Within GW (G0W0@PBE), ordered Hf<sub>0.75</sub>Zr<sub>0.25</sub>O<sub>2</sub> (No. 115) (-3% isotropic strain within the (001) plane) is found to have a calculated energy band gap of 6.13 eV.

SrCo<sub>4</sub>P<sub>3</sub> (No. 123) was studied in BLYP, where its calculated energy band gap equals 0.00 eV.

Within optB88-vdW, CuInSn (No. 99) is found to have a calculated energy band gap of 0.00 eV.

Pt<sub>4</sub>CoNi (No. 129) (+3% shear deformation between [110] and [001]) was studied in HSE, where its calculated energy band gap equals 0.00 eV.